DFT results

[hybrid DFT (HSE06)] SrAg2SnS3Se (P1, no. 1), neutral silver monovacancy (site 1 of 2), vs. pure elements, 32 atoms/cell (remark: doubtful: it includes the strain energy of another functional's geometry): formation energy = 0.7 eV
[DFT (PBEsol)] Pd3AuZn4(110) (P4/mmm, no. 123), 10.2 Å slab: work function = 4.7 eV